Calculated properties

crystal & symmetry & system & functional & remark & result \\
\hline
the reaction AlCpI* → AlI* + (Cp)* on Al-terminated Al3Ti(110) & - & - & r²SCAN+rVV10//rev-vdW-DF2 & the same calculation in rev-vdW-DF2 missed its lab check & intrinsic activation energy of the surface step, from the adsorbed reactant 0.59 eV \\
P-doped amorphous SiO2 (PSG) with eight Si atoms for every P atom (simulation cell Si$_{32}$P$_{4}$O$_{74}$) & - & reaction P-O + H2 → P-H + H-O of one molecule with one P-O bond, mean value for 3 representative bonds & rev-vdW-DF2 on r²SCAN+rVV10 geometries & the same calculation in r2SCAN+rVV10 missed its lab check on reaction energies; the glass is a bond-switching model & overall reaction energy from the free gas molecule and guest-free glass to the product (negative if downhill) 0.48 eV \\
hydroxylated m-HfO$_{2}$($\bar{1}$11) with terminal and bridging OH coverages of 2.3 and 2.3 nm⁻² & - & C atom (in C8H11O2Si; bonded to 2 C and Si) of the adsorbed product of the step O-H* + SiPh(OMe)3 → O-SiPh(OMe)2* + MeOH, surface concentration Γ = 0.76 nm⁻² & HSE06 ΔSCF on r²SCAN+rVV10 geometries & not checked against measurements; the product may have lower forms & core-level C 1s binding-energy shift (relative to C bonded to 2 C and Si in gaseous SiPh(OMe)3) -0.91 eV \\
pristine bixbyite In$_{2}$O$_{3}$(111) surface & - & reaction In(dmae)* + Hdmae(g) → In(dmae)2* + H* (on O) (dmae = 2-dimethylaminoethoxide) at a top In atom (originally bonded to 5 O), surface unit cell of 1.78 nm² & r²SCAN+rVV10 & not checked against measurements; a state may be metastable & reaction energy for uptake of the ligand -0.95 eV \\
wurtzite GaN doped with 33.3% Sc on the cation sites & - & fully relaxed, single Ga$_{32}$Sc$_{16}$N$_{48}$ SQS, single domain & DFT-LDA & the same calculation in r2SCAN+rVV10 missed its lab check & piezoelectric modulus d$_{33}$ 14.1 pm/V; piezoelectric modulus d$_{31}$ -5.6 pm/V; piezoelectric modulus d$_{15}$ -3.6 pm/V; d$_{33}$,f of a substrate-clamped film along the c axis 7.87 pm/V \\
reaction POCl$_{2}$(g) → PCl$_{2}$(g) + O(g) & - & - & ωB97M-V//ωB97X-D3(BJ) & not checked against measurements & dissociation energy at 0 K 4.78 eV \\
bare, unpassivated ($\bar{1}$11) surface of the monoclinic polymorph of ZrO$_{2}$ & - & Cl atom (bonded to O of the surface) of reacted Cl2 (split into Cl (on O) and Cl (on Zr)), surface concentration Γ = 0.75 nm⁻² & r²SCAN on r²SCAN+rVV10 geometries & other products may be lower; less sure, as electrons probably drifted into a level that the hole pulls down & Bader charge on core-ionised Cl, counting the hole's positive charge 0.56 e; adsorbate Bader electron gain in the core-hole state (overstates charge transfer) 0.60 \\
a-GaZnO (Ga:Zn = 1:1) & - & O atom (neighbours Ga at 1.80 Å (which has 4 O), Ga at 1.89 Å (5 O), Ga at 1.94 Å (3 O); 3.1 Å from the defect) at an O vacancy holding one H (charge -1; as H on metal; the missing O was bonded to 2 Ga and 2 Zn; nearest metals Ga at 1.5 Å, Ga at 1.6 Å, Zn at 1.9 Å, Zn at 2.4 Å and Zn at 2.9 Å) & HSE06 ΔSCF on r²SCAN geometries & not checked against measurements; a learned potential made the glass; metals trap two of the electrons, and in HSE06 such forms are almost never as stable as charge +1; without the cell's charged background, about 0.2 eV higher per unit of positive charge & O 1s chemical shift in binding energy, referenced to the average of all O sites in the defect-free film -0.70 eV \\
EI fragmentation Si(CF$_{3}$)Cl$_{3}$ + e⁻ → [CF$_{3}$]⁺ + SiCl$_{3}$ + 2e⁻ (gas phase) & - & - & B2GP-PLYP-D3(BJ)//ωB97X-D3(BJ) & not checked against measurements & thermochemical onset at 0 K 12.59 eV \\
B2H6 adsorbed on bare amorphous InGaZnO4 & - & coverage 0.86 per nm², intact & ωB97M-V//r²SCAN+rVV10 & not checked against measurements; one small patch, and a learned potential made the glass; at best metastable, as a reacted form is lower in r2SCAN+rVV10 & E$_{ads}$ (negative for stable adsorption) -0.72 eV \\
GaP (gallium(III) phosphide) & F$\bar{4}$3m & slip by 1/6[11$\bar{2}$] on the (111) plane, glide-set plane & HSE06 on r²SCAN geometries & not checked against measurements & γ$_{us}$ (normal relaxation only) 1447 mJ/m²; γ-surface energy at the full slip vector, atoms relaxed only perpendicular to the slip plane 35.1 mJ/m² \\
the reaction CH3C(C)CHC(C)C* → CH3C(C)CHCC* + C* on Ru(0001) & - & - & harmonic transition-state theory on r²SCAN+rVV10//rev-vdW-DF2 & the same calculation in rev-vdW-DF2 missed its lab check on barriers & log₁₀ of the forward rate constant k$_{f}$ (s⁻¹) at 200 °C 3.9; log₁₀ of the forward rate constant k$_{f}$ (s⁻¹) at 300 °C 5.6; log₁₀ of the forward rate constant k$_{f}$ (s⁻¹) at 400 °C 6.8; log10 of the reverse rate constant in s⁻¹ at 300 °C, per site at unit coverages 1.4 \\
wurtzite AlN with Gd on 16.7% of the cation sites & - & (0001) film at +3% biaxial strain, one quasi-random Al40Gd8N48 cell & HSE06 on r²SCAN+rVV10 geometries & this method missed its lab check; 4f levels left out & calculated band gap (counting any defect levels) 4.19 eV \\
the gas-phase reaction V(NtBu)(NMe2)3 → V(NtBu)(NMe2)2 + NMe2 & - & - & a collision-limit estimate on CCSD(T)//PBE0-D3(BJ) & not checked against measurements & maximum possible log10 k∞ at 200 °C, k∞ in s⁻¹ -13.4; maximum possible log10 k∞ at 300 °C, k∞ in s⁻¹ -7.5; maximum possible log10 k∞ at 400 °C, k∞ in s⁻¹ -3.4 \\
AuAl & P2$_{1}$/m & Al$_{i}$, unit cell angle β = 92° & RPBE + transition-state theory with r²SCAN vibrations & the same calculation in r2SCAN missed its lab check on diffusion in compounds; a lower path may exist & log D$_{defect}$ (D in cm²/s, base 10) at 300 °C across (100) -4.6 \\
gas-phase dissociative ionization e⁻ + InH3(NCMe) → InH3⁺ (as loosely held pieces) + MeCN + 2 e⁻ & - & NCMe: acetonitrile & r²SCAN-D4//ωB97X-D3(BJ) & not checked against measurements & thermochemical onset at 0 K 10.07 eV \\
amorphous SiO$_{2}$ with a methylated surface, used as a model of SiOCH, having 2.8 Si-CH$_{3}$ and 1.4 OH per square nanometer & - & MoO2Cl2 adsorbed on a full inhibitor layer of (dimethylamino)trimethylsilane (bound by SiMe3(NMe2) + H* → SiC3H9* + C2H7N; 0.7 per nm²), 1.45 nm² surface unit cell & transition-state theory on ωB97M-V//r²SCAN+rVV10 & not checked against measurements; one patch of a glass that a learned potential made; the slab may have a lower form; with estimated vibrations & log10(k$_{des}$/s⁻¹) for molecular desorption at 250 °C 13.0 \\
pseudomorphic Pd on clean Ta-terminated θ-TaN(0001) & - & film thickness 1 ML & r²SCAN+rVV10 & the slab's magnetism may be an artefact & work function 3.71 eV; shortest distance between the first layer and substrate Ta atoms 2.68 angstrom; average Bader charge of the first-layer atoms -0.53 e; absolute Hirshfeld spin moment per atom of the top layer 0.00 μ_B; d-band centre of the outermost atomic layer, referenced to the Fermi energy -2.83 eV \\
adsorbate-free Si(100) with buckled Si-Si dimers in a p(2×2) arrangement & - & Si atom (bonded to 2 F, and to 2 Si of the surface) of intact adsorbed SiF2, surface concentration Γ = 0.85 nm⁻² & r²SCAN ΔSCF on r²SCAN+rVV10 geometries & not checked against measurements & Si 2p3/2 binding energy shift relative to Si bonded to 2 F in gas-phase SiF$_{2}$ -3.64 eV; Si 2p3/2 BE shift, initial-state part (reference: Si bonded to 2 F in gas-phase SiF$_{2}$) 0.26 eV; final-state relaxation contribution to the Si 2p3/2 chemical shift from silicon bonded to 2 fluorine atoms in the free SiF$_{2}$ molecule -3.90 eV \\
subsurface S interstitial at the Si-terminated CoSi$_{2}$(111) surface & - & 2.0 sulfur atoms per nm², in the most stable of the sites lying up to 2.58 Å under the surface & BEEF-vdW on rescaled rev-vdW-DF2 geometries & the same calculation in rev-vdW-DF2 missed its lab check on pure metals; the thin clean slab is slightly more stable with its upper planes slid; metastable, as a structure with a displaced host atom lies over 1 eV lower & absorption energy (S referenced to gas-phase H$_{2}$S − H$_{2}$, negative = exothermic) 3.37 eV; relative energy vs. surface S 4.37 eV \\
clean Ge(001)-2×1, strained by +1.5% in its plane & - & reaction PH3(g) → PH2* + H* (dissociative adsorption) at the two atoms of one dimer (bare Ge and bare Ge), 2.64 nm² cell & RPBE//r²SCAN+rVV10 & r2SCAN+rVV10 missed its lab check on barriers & energy barrier measured from the adsorbed state 0.84 eV; saddle-point energy relative to the separated reactants 0.43 eV; activation energy for the back reaction 1.29 eV \\
uncovered (0001) face of cobalt & - & surface Co atom (bonded to 9 Co, and to Si of the adsorbate; 0.1 Å below the adsorbate-free surface's top heavy atom) beside reacted Si2Cl6 (split into Cl3Si2 (on Co) and 3 × Cl (on Co)), surface concentration Γ = 1.19 nm⁻² & r²SCAN on r²SCAN+rVV10 geometries & other products may be lower & ground-state partial charge on Co from Bader analysis -0.27 e; Bader charge on core-ionised Co, counting the hole's positive charge -0.30 e; m$_{spin}$ at the Co site (ground state) 1.47 μ_B; local spin magnetic moment on Co in the core-hole state 0.27 μ_B \\
beta-trisilicon tetranitride & - & (H$_{i}$ + Ti$_{Si}$) complex, charge -1, Cs symmetry, atom: the defect's H, with 1 Ti, 2 Si and 3 N as neighbours & DFT (r2SCAN) & - & Einstein frequency along the stiffest axis (all other atoms fixed) 1696 1/cm; Einstein-oscillator wavenumber ν̃_E for one atom vibrating along its second-stiffest axis in an otherwise rigid lattice 1616 1/cm; Einstein wavenumber along the softest principal axis (all other atoms fixed) 1351 1/cm \\
clean (110) facet of Mo & - & reaction MoOCl4 → MoOCl3* + Cl* at a full inhibitor layer of acetic acid (bound by AcOH → C2H3O* + O* + ½ H2; 3.9 per nm²), less one molecule per cell,, 1.54 nm² supercell, gas pressure 10 Pa & transition-state theory on optB88-vdW//r²SCAN+rVV10 & not checked against measurements; from a constrained structure, not a true saddle; the product can fall back, so it assumes a further step that takes 1 s; with estimated vibrations & log10(net TOF / s⁻¹) at 250 °C, without competing reactions 3.7; log10(net TOF / s⁻¹) at 400 °C, without competing reactions 3.0; log10(net TOF / s⁻¹) at 550 °C, without competing reactions 2.4 \\